Calculated properties

At the DFT (PBEsol) level, Co2In2Ge (space group P-3m1) shows a cell volume per atom of 15.7 Å³/atom.
According to PET-OMat-S (machine-learned potential), tetragonal La₃Zn₂Ga (space group P4/mmm) has a cell volume per atom of 26.7 Å³/atom.